Calculated properties

BiAu₃Mg₂ (P4/mmm), (101) face, 12.7 Å film by OFR2 => work function 3.79 eV
Ga₂TeSe (P-6m2), As replacing Te (AsTe), 1 in 8 by r²SCAN+D3(BJ) => lattice constant a 3.927 Å, lattice constant c 16.01 Å, mean distance from the doped site to its 3 nearest neighbours 2.397 Å, change in volume per atom -2.628 %
Ga₂AgPd₂Sc (P-3m1), neutral Pd-on-Ga antisite (PdGa), 36-atom cell by GGA-PBEsol => density of states within about 0.4 eV of the Fermi level 0.439 states/eV per atom
VK₂Cl₃F (Immm) by r²SCAN (remark: not the ground state) => volume 23.4 Å³ per atom
BiAg₂SrF₈ (P-1), neutral vacancy on the Ag sublattice (VAg), 36-atom cell by HSE (remark: doubtful: the average over energy may be far from the value at the Fermi level itself, and can even change the other way) => density of states within about 0.4 eV of the Fermi level 0.354 states/eV per atom
CaPt4Ga6 (P-6m2), Al substituting for Ga (5-fold site), 1 in 18 by HSE => substitution energy -0.60 eV
WRuO₅ (Pmma), (110) face, 6.7 Å film by GGA-PBEsol => surface energy 1.66 J/m²
TiNbZnSn (Pmmm), neutral Sn vacancy, 32-atom cell, from the pure elements by HSE (remark: doubtful: it includes the strain energy of another functional's geometry) => formation energy 3.17 eV
Ni₄Cu₂Pt (P-1) by PET-OMat-S (machine-learned potential) => transverse speed of sound in a polycrystal 2.517 km/s, elastic Debye temperature 369.2 K
ZnMgFe₄Mn₂N₂ (I4/mmm) by GGA-PBEsol => density of states within about 0.4 eV of the Fermi level 0.890 states/eV per atom, spin polarisation near the Fermi level -16.76 %, shear modulus (Hill average) 113.2 GPa, Young's modulus (Hill average) 288.1 GPa, highest zone-centre vibration of the computed cell 721.6 cm⁻¹, largest spin moment on one atom 1.318 μB
AgRbH₂Br₄ (I222) by GGA-PBEsol => lowest optical phonon at the zone centre (negative if imaginary) 23.79 cm⁻¹
GaTa₄Te₂Se₂S₄ (Imm2) by PET-MAD-S 1.6 (machine-learned potential) => formation energy -0.93 eV per atom
NbK₃Se₂Te₂ (Fmm2), (110) face, 8.1 Å film by HISS => theoretical band gap 2.57 eV
SnAuPd₄As₂ (Immm) by PET-MAD-S 1.6 (machine-learned potential) => bulk modulus 121 GPa
TlY₂RbS₄ (P-6m2), (11-20) face, 6.0 Å film by GGA-PBEsol => ionization energy 4.11 eV
BaBiSb (C2/c) by GGA-PBEsol => bulk modulus 43 GPa